Task: estimate the PBE0-D3(BJ) result for gaseous Pt(iPr-amd)2 (iPr-amd: N,N'-diisopropylacetamidinato).
Answer: shortest Pt-N distance, centre to ligand 2.031 Å, longest platinum-nitrogen distance from centre to ligand 2.062 Å, intrinsic atomic orbital (IAO) charge of the central Pt atom 0.61 e and Bader charge of the central Pt atom 0.71 e